First-principles data

[ωB97X-D3(BJ)] gas-phase protolysis MoCp2Cl2 + CH3OH → Mo(CH3O)Cp2Cl + HCl: ΔS_rxn at 298 K and 1 bar = -35.4 J/(mol K), zero-point energy difference (products minus reactants) = -10.9 kJ/mol
[ωB97X-D3(BJ)] gas-phase abstraction Cu(P(CH3)3)(acac) + H → Cu(CH3C(O)CHC(CH2)O)(P(CH3)3) + H2, acac: acetylacetonate: ΔS_rxn at 298 K and 1 bar = 18.2 J/(mol K), zero-point energy difference (products minus reactants) = -8.8 kJ/mol
[ωB97X-D3(BJ)] gas-phase reaction of WOF4 with (CH3)2NNH2 giving WO(CH3N(CH3)NH)F3 and HF: ΔS_rxn at 298 K and 1 bar = -34.4 J/(mol K), zero-point energy difference (products minus reactants) = -5.8 kJ/mol
[ωB97X-D3(BJ)] insertion reaction TaBr5 + SiHCl → Ta(SiHBrCl)Br4 in the gas phase (remark: the bond is only partly broken in the product): ΔS_rxn at 298 K and 1 bar = -167.8 J/(mol K), zero-point energy difference (products minus reactants) = 11.0 kJ/mol
[ωB97X-D3(BJ)] the gas-phase ligand exchange Ru(C2H5)Cp(CO)2 + GeH4 → RuHCp(CO)2 + GeH3CH2CH3: ΔS_rxn at 298 K and 1 bar = 31.4 J/(mol K), zero-point energy difference (products minus reactants) = 2.4 kJ/mol
[ωB97X-D3(BJ)] gas-phase ligand-exchange reaction VCl4 + Al(C2H5)3 → V(C2H5)Cl3 + Al(C2H5)2Cl: ΔS_rxn at 298 K and 1 bar = 14.5 J/(mol K), zero-point energy difference (products minus reactants) = 1.4 kJ/mol
[ωB97X-D3(BJ)] gas-phase ligand-exchange reaction SnH(CH3)3 + BH3 → SnH2(CH3)2 + BH2CH3: ΔS_rxn at 298 K and 1 bar = 19.8 J/(mol K), zero-point energy difference (products minus reactants) = 1.1 kJ/mol
[ωB97X-D3(BJ)] gas-phase oxidative addition Rh(EtCp) + H2O → RhH(EtCp)(OH): ΔS_rxn at 298 K and 1 bar = -168.0 J/(mol K), zero-point energy difference (products minus reactants) = 5.8 kJ/mol
[ωB97X-D3(BJ)] gas-phase formation of Rh(CH3CH2O)F5 and HF from RhF6 and CH3CH2OH by protonolysis (remark: spin-contaminated; a ground state's spin is unsure; a species has a lower, rearranged form): ΔS_rxn at 298 K and 1 bar = 1.5 J/(mol K), zero-point energy difference (products minus reactants) = -15.5 kJ/mol
[ωB97X-D3(BJ)] gas-phase oxidative addition MoHCp(CO)2 + H2 → MoH3Cp(CO)2: ΔS_rxn at 298 K and 1 bar = -124.6 J/(mol K), zero-point energy difference (products minus reactants) = 14.8 kJ/mol
[ωB97X-D3(BJ)] the gas-phase protolysis In(CH3O)Cl2 + CH3OH → In(CH3O)2Cl + HCl: ΔS_rxn at 298 K and 1 bar = -16.1 J/(mol K), zero-point energy difference (products minus reactants) = -11.6 kJ/mol
[ωB97X-D3(BJ)] gas-phase ligand exchange Ir(cod)Cp + AlH3 → IrH(cod) + AlH2Cp, cod: 1,5-cyclooctadiene: ΔS_rxn at 298 K and 1 bar = 47.5 J/(mol K), zero-point energy difference (products minus reactants) = 3.4 kJ/mol
[ωB97X-D3(BJ)] the gas-phase ligand exchange Cu(iPr-amd) + SiH2I2 → CuI + SiH2IN(C(CH3)(NCH(CH3)2))(CH(CH3)2), iPr-amd: N,N'-diisopropylacetamidinate: ΔS_rxn at 298 K and 1 bar = -20.9 J/(mol K), zero-point energy difference (products minus reactants) = 7.4 kJ/mol
[ωB97X-D3(BJ)] gas-phase conversion of MoF5 to Mo(SiH3)F4 via silylation by SiH4 with release of HF: ΔS_rxn at 298 K and 1 bar = 7.7 J/(mol K)
[ωB97X-D3(BJ)] gas-phase ligand exchange Sc(Me-amd)Cp2 + Si2H6 → ScHCp2 + CH3NC(CH3)N(CH3)SiH2SiH3, Me-amd: N,N'-dimethylacetamidinate: ΔS_rxn at 298 K and 1 bar = 12.9 J/(mol K), zero-point energy difference (products minus reactants) = 0.8 kJ/mol
[ωB97X-D3(BJ)] gas-phase abstraction Cu(CH3NC(CH3)NCH3) + NH2 → Cu(CH3NC(CH3)NCH2) + NH3, Me-amd: N,N'-dimethylacetamidinate: ΔS_rxn at 298 K and 1 bar = -12.0 J/(mol K), zero-point energy difference (products minus reactants) = 8.3 kJ/mol
[ωB97X-D3(BJ)] gas-phase reaction HfCpCl3 + B(OH)(OSiH3)2 → Hf(OB(OSiH3)2)Cl3 + CpH, second reactant: a molecular model of boron's hydroxyl; surface modeled: silica (remark: the new group bends back onto the metal, which a surface may not allow): ΔS_rxn at 298 K and 1 bar = -3.4 J/(mol K)
[ωB97X-D3(BJ)] oxidative addition IrCl(CO)3(g) + HI(g) → IrHClI(CO)3(g) (remark: the path may end in a higher isomer of the product): ΔS_rxn at 298 K and 1 bar = -152.2 J/(mol K), zero-point energy difference (products minus reactants) = 12.2 kJ/mol
[ωB97X-D3(BJ)] the gas-phase ligand exchange RhHCl2 + BH3 → RhH2Cl + BH2Cl: ΔS_rxn at 298 K and 1 bar = -0.1 J/(mol K), zero-point energy difference (products minus reactants) = 5.4 kJ/mol
[ωB97X-D3(BJ)] gas-phase ligand-exchange reaction NiCl2 + Zn(C2H5)2 → Ni(C2H5)Cl + Zn(C2H5)Cl: ΔS_rxn at 298 K and 1 bar = -8.1 J/(mol K), zero-point energy difference (products minus reactants) = 1.1 kJ/mol
[ωB97X-D3(BJ)] gas-phase reaction Ir(EtCp)(CO)2 + CH3 → Ir(cyclo[C(CHCH3)CHCHCHCH])(CO)2 + CH4: ΔS_rxn at 298 K and 1 bar = 6.7 J/(mol K), zero-point energy difference (products minus reactants) = 2.1 kJ/mol
[ωB97X-D3(BJ)] gas-phase ligand-exchange reaction SiBr4 + GeH4 → SiHBr3 + GeH3Br: ΔS_rxn at 298 K and 1 bar = 31.4 J/(mol K), zero-point energy difference (products minus reactants) = 5.1 kJ/mol
[ωB97X-D3(BJ)] gas-phase conversion of WO2Cl2 to WO2(SiHCl2)Cl via silylation by SiH2Cl2 with release of HCl: ΔS_rxn at 298 K and 1 bar = -10.3 J/(mol K), zero-point energy difference (products minus reactants) = -6.4 kJ/mol
[ωB97X-D3(BJ)] gas-phase formation of AlH(CH3)(PH2) and CH4 from AlH(CH3)2 and PH3 by protonolysis: ΔS_rxn at 298 K and 1 bar = -7.7 J/(mol K), zero-point energy difference (products minus reactants) = 7.7 kJ/mol
[ωB97X-D3(BJ)] gas-phase conversion of ReCl5 to Re(SiH3)Cl4 via silylation by SiH4 with release of HCl: ΔS_rxn at 298 K and 1 bar = 24.5 J/(mol K), zero-point energy difference (products minus reactants) = -2.7 kJ/mol
[ωB97X-D3(BJ)] gas-phase conversion of NiCl2 to Ni(SiCl3)Cl via silylation by SiHCl3 with release of HCl (remark: an atom bridges the metal and another atom in the product): ΔS_rxn at 298 K and 1 bar = -11.5 J/(mol K), zero-point energy difference (products minus reactants) = -5.2 kJ/mol
[ωB97X-D3(BJ)] gas-phase formation of Rh(CH3S)Cl2 and HCl from RhCl3 and CH3SH by protonolysis (remark: a ground state's spin is unsure): ΔS_rxn at 298 K and 1 bar = -0.8 J/(mol K), zero-point energy difference (products minus reactants) = -4.1 kJ/mol
[ωB97X-D3(BJ)] gas-phase insertion Ru(CH3)Cp(CO)2 + SiF2 → Ru(SiF2CH3)Cp(CO)2: ΔS_rxn at 298 K and 1 bar = -180.2 J/(mol K), zero-point energy difference (products minus reactants) = 8.1 kJ/mol
[ωB97X-D3(BJ)] the gas-phase silylation SiBr4 + SiH2Cl2 → SiHCl2SiBr3 + HBr: ΔS_rxn at 298 K and 1 bar = -1.1 J/(mol K), zero-point energy difference (products minus reactants) = -6.2 kJ/mol
[ωB97X-D3(BJ)] oxidative addition Ru(CO)4(g) + HF(g) → RuHF(CO)4(g): ΔS_rxn at 298 K and 1 bar = -141.0 J/(mol K), zero-point energy difference (products minus reactants) = 5.3 kJ/mol
[ωB97X-D3(BJ)] gas-phase ligand exchange via proton transfer SnCl4 + CH3C(O)OH → Sn(CH3C(O)O)Cl3 + HCl: ΔS_rxn at 298 K and 1 bar = -13.4 J/(mol K), zero-point energy difference (products minus reactants) = -11.9 kJ/mol
[ωB97X-D3(BJ)] gas-phase formation of Mo(CH3O)3Cl and HCl from Mo(CH3O)2Cl2 and CH3OH by protonolysis: ΔS_rxn at 298 K and 1 bar = -25.6 J/(mol K), zero-point energy difference (products minus reactants) = -10.9 kJ/mol